Simulation summary

the intermediate in the aqueous cleavage of the Ge-Te bond of GeH2(OH)-TeGeH3 (a cluster model of GeTe) by acid hydrolysis with H3O⁺ (3 further explicit waters, etchant at 1 mol/L, direct path with no adduct; at this point: with the bond whole) was studied in ωB97M-V/SMD//B3LYP-D4, where its Wiberg bond order between the central Ge and the leaving Te equals 0.85, its IAO partial charge of the central Ge equals 0.84 e and its IAO partial charge of the leaving tellurium atom equals 0.42 e.